Simulation summary

According to PBE+U, orthorhombic NaSrNiO₃ (Cmce) has a net magnetization of 0.0 μB/atom.